Within TASK, oxygen vacancy near the a-La2O3/a-SiO2 interface (z = 3.3 Å into a-SiO2 (z = 0 at interface 2), bonding neighbors: 2 Si) (remark: one site in one model; a metastable level in HSE06; the same calculation in HSE06 missed its lab check) is found to have an E(+1/0) − E_V, with E_V of amorphous La2O3 of 0.01 eV.
the bond-breaking step MoOCl3* → MoOCl2* + Cl* on silicon-precovered molybdenum (110), 10.7 Si nm⁻² (supercell area of 1.12 nm²) was studied in RPBE//rev-vdW-DF2 (remark: the top lies below the separated reactants or products), where its apparent activation energy relative to the gas-phase reactant equals -0.75 eV and its transition-state energy relative to that on the clean surface, both referenced to the gas phase equals 2.25 eV.
CH2NN* dissociation into CH2* and N2* on Pt(111) was studied in harmonic transition-state theory on optB88-vdW//rev-vdW-DF2 (remark: the same calculation in rev-vdW-DF2 missed its lab check on barriers), where its log10(k_f/s⁻¹) at 200 °C equals 9.9, its log10(k_f/s⁻¹) at 300 °C equals 10.6, its log10(k_f/s⁻¹) at 400 °C equals 11.1 and its log10(k_rev/s⁻¹) at 300 °C, per site at unit coverages equals 1.8.
Within r²SCAN, an O atom (bonded to 4 In; 3.43 Å from the defect) at an O vacancy (charge 0; the missing O was bonded to 4 In; nearest metals In at 1.7 Å, In at 2.4 Å, In at 2.5 Å, In at 2.8 Å and Zn at 3.7 Å) in amorphous In-Zn-O with In:Zn = 2:1 (remark: not checked against measurements; a learned potential made the glass; includes a lasting rearrangement of the glass; with the core hole its sign may differ) is found to have an initial-state oxygen 1s core-electron binding energy minus its mean value in the film without defects of 0.15 eV and an O 1s binding energy shift in the initial-state approximation, relative to the same atom without the defect of 0.54 eV.
the gas-phase proton-transfer reaction RuOF4 + CH3OH → RuO(CH3O)F3 + HF was studied in CCSD(T)//ωB97X-D3(BJ) (remark: the same calculation in ωB97M-V missed its lab check on activation energies; its basis overbinds saddles with such heavy atoms, so the barrier is probably too low), where its ΔH‡(298 K) relative to separated reactants on the singlet surface equals -20.7 kJ/mol.
Pt on Zr's site in monoclinic ZrO2 (space group P21/c) (net spin 0 μB at charge 0 and 1 μB at charge -1) was studied in DD-r2SCAN (remark: one charge is never the lowest (negative U)), where its charge-state transition level (0/-1) referenced to the VBM equals 3.62 eV and its charge-state transition level (0/-1) under the CBM equals 2.39 eV.
Within RPBE, Zn diffusion along the coincidence interface of Ir(111) with Ti-terminated TiN(111) (matched at 16:13 surface cells, rotated by 13.9°, TiN strained by 0.8% and 0.8%) (remark: the same calculation in r2SCAN missed its lab check; an idealized interface; metastable, as the host can rebuild around the defect) is found to have a sum of migration energy along [-101] and any defect formation energy of 3.52 eV, a sum of migration energy along [1-21] and any defect formation energy of 3.52 eV, an activation energy in the easiest direction minus the bulk value of -0.36 eV and a Q_gb,min − Q_bulk + E_seg of -0.55 eV.
Within PW6B95-D3(BJ)//ωB97X-D3(BJ), the gas-phase ligand exchange CrO2Cl2 + Al(N(CH3)2)3 → CrO2(N(CH3)2)Cl + Al(N(CH3)2)2Cl (remark: not checked against measurements; part of the path wasn't followed, so the barrier may be higher) is found to have a ΔH‡(298 K) relative to separated reactants on the singlet surface of -33.0 kJ/mol.
Within r2SCAN with semicore states, an In atom (bonded to 5 O at 2.01 to 2.33 Å) in amorphous InGaZnO_x (In/Ga/Zn molar ratio 10/1/1) (defect-free, melt-quenched sample 6) (remark: such values missed their lab check, which had only other elements; a learned potential made the glass) is found to have a C_Q(¹¹⁵In) of -464 MHz.
B3-type GaN with cation-site occupancies of 8.33% Mg and 8.33% Ge (unstressed, disorder represented by a single Ga40Mg4Ge4N48 quasirandom cell) was studied in LDA (remark: the same calculation in HSE06 missed its lab check), where its calculated band-gap energy (counting any defect levels) equals 1.62 eV.
Within optB88-vdW//rev-vdW-DF2, Al(Me-amd)(CH3)2 adsorbed on Ni(111) (Me-amd: N,N'-dimethylacetamidinate) (remark: the same calculation in rev-vdW-DF2 missed its lab check on binding energies) is found to have a free energy of adsorption with harmonic vibrational contributions at 300 °C and 10 Pa of 0.07 eV.
Within r²SCAN, an O atom (bonded to 2 In and 1 Ga; 3.35 Å from the defect) at an O vacancy (charge +2; the missing O was bonded to 1 In, 2 Ga and 1 Zn; nearest metals In at 2.3 Å, Zn at 2.4 Å, Ga at 2.6 Å, Ga at 2.7 Å and Ga at 3.1 Å) in amorphous InGaZnO_x (In/Ga/Zn molar ratio 3/2/1) (remark: not checked against measurements; a learned potential made the glass; without the cell's charged background, about 0.2 eV higher per unit of positive charge; with the core hole its sign may differ) is found to have an initial-state oxygen 1s core-electron binding energy minus its mean value in the film without defects of -0.18 eV and an O 1s binding energy shift in the initial-state approximation, relative to the same atom without the defect of -0.14 eV.
the reaction SiH3CH3* → CH3* + SiH3* on Si-terminated PtSi(011) (axes b < a < c) precovered with 6.3 Cl per nm² (supercell area of 1.58 nm²) was studied in r2SCAN+rVV10//rev-vdW-DF2 (remark: the same calculation in rev-vdW-DF2 missed its lab check on clean surfaces' barriers; the surface itself rearranges; only an estimate, as no saddle converged), where its reaction barrier measured from the adsorbed reactant equals 2.16 eV and its reverse E_a relative to isolated adsorbed products equals 1.74 eV.
An O atom (bonded to 1 In and 2 Zn; to 2 In and 2 Zn without the defect; 3.93 Å from the defect) at an O vacancy holding one H (charge -1; as H on metal; the missing O was bonded to 1 In and 3 Zn; nearest metals Zn at 1.3 Å, In at 2.0 Å, Zn at 2.1 Å, Zn at 2.3 Å and Zn at 3.1 Å) in amorphous In-Zn-O with In:Zn = 1:3 was studied in r²SCAN (remark: such values missed their lab check; a learned potential made the glass; it may ionize in a larger cell; metals trap two of the electrons, and in HSE06 such forms are almost never as stable as charge +1), where its ¹⁷O quadrupole coupling C_Q (eQV_zz/h) equals 3.52 MHz and its η_Q equals 0.54.
the abstraction reaction SiH(CH3)3 + CH3 → SiH(CH2)(CH3)2 + CH4 in the gas phase was studied in transition-state theory with Eckart tunneling on PBE0-D3(BJ)//ωB97X-D3(BJ), where its log₁₀[k_∞(100 °C)/(cm³ molec⁻¹ s⁻¹)] equals -16.8, its log₁₀[k_∞(200 °C)/(cm³ molec⁻¹ s⁻¹)] equals -16.0, its log₁₀[k_∞(300 °C)/(cm³ molec⁻¹ s⁻¹)] equals -15.4 and its log₁₀[k_∞(400 °C)/(cm³ molec⁻¹ s⁻¹)] equals -15.0.
the reaction Ru(PhEt)(chd)* → Ru(cyclo[C(CH2CH2)CHCHCHCHCH])(chd)* + H* on Ru(10-15) precovered with 5.9 O per nm² (1.69 nm² cell, PhEt: ethylbenzene, chd: 1,3-cyclohexadiene) was studied in rev-vdW-DF2 (remark: this method missed its lab check on clean surfaces' barriers; the layer rearranges into a higher form than its reference, and a lower one may exist; the search may have missed a lower arrangement of the layer), where its apparent activation energy relative to the gas-phase reactant equals -2.66 eV.
Interstitial Ag in monoclinic As2Se3 (space group P21/c) was studied in DD-RSH-CAM, where its closest silver–selenium distance, charge state +1 equals 2.73 angstrom and its closest silver–arsenic distance, charge state -1 equals 2.54 angstrom.
the P-4m2 phase of GaAlAs2 with beryllium substituted for 6.25% of its aluminum atoms (6.8×10²⁰ dopants per cm³) (ordered alloy, periodically repeated neutral dopants, lattice constants fixed at the undoped r2SCAN values, no SOC) was studied in LAK on r2SCAN geometries (remark: not checked against measurements), where its rms hole–defect scattering matrix element of the dopant multiplied by supercell volume Ω, for q = 0.55 Å⁻¹ at 0.21 eV from the valence band maximum equals 10 eV Å³.
Within r2SCAN on HSE06 geometries, a vanadium dopant on a Hf site in monoclinic HfO2 (charge -1, spin 1, about C1 symmetry, nucleus: Hf with 7 O at 2.07 to 2.26 Å, 3.39 Å from the atom with the most spin, mean of 2 alike) (remark: hardly checked against measurements for such a metal; the isotropic part lacks core polarization) is found to have a ¹⁷⁷Hf Fermi contact hyperfine interaction of 3.65 MHz and a ¹⁷⁷Hf dipolar HFC A_dip (A∥ = A_iso + 2A_dip) of 0.16 MHz.
Within PBEsol, a single Al adatom at a close-packed step on the Nb(110) surface is found to have a ΔE(terrace → step foot) of -1.066 eV.
aqueous-phase hydrolytic Si–Br bond scission facilitated by HF in the Si(SiH3)3–Br cluster representing a halogen-etched Si surface (3 extra explicit H2O, [etchant] = 1 M, associative pathway) was studied in ωB97M-V/C-PCM//B3LYP-D4 (remark: this method missed its lab check; no saddle was found, so a constrained structure stands in for it), where its ΔG‡(TS1) vs. separated reactants (Si–O formation, 25 °C) equals 38.2 kJ/mol.
Within HSE06, O vacancy with added H near the amorphous La2O3/amorphous HfO2 interface (0.5 Å deep in a-HfO2, measured from interface 1) (remark: one site in one model; a metastable level; the glass itself may hold the carrier; the passivant doesn't stay bonded at the defect; includes a wider rearrangement of the stack; this method missed its lab check) is found to have an E(+3/+2) − E_V, with E_V of amorphous La2O3 of 3.77 eV.
CH3CHCH2 on Si-terminated IrSi(011) (cell axes b < a < c) pre-covered with 15.3 Si/nm² (supercell area of 1.57 nm²) was studied in r2SCAN+rVV10//rev-vdW-DF2 (remark: the same calculation in rev-vdW-DF2 missed its lab check on clean surfaces; the surface itself rearranges; the layer is metastable), where its chemisorption or physisorption energy (negative if bound) equals -1.98 eV and its adsorption energy difference from the bare surface (positive if weaker) equals -0.54 eV.
Within PBEsol (partly with r2SCAN force constants) + T-matrix, an As dopant on a N site (AsN) in cubic BN (zero net charge) (remark: not checked against measurements) is found to have a lowest phonon scattering resonance frequency (sharp or broad) from phase-shift analysis of 8.3 THz.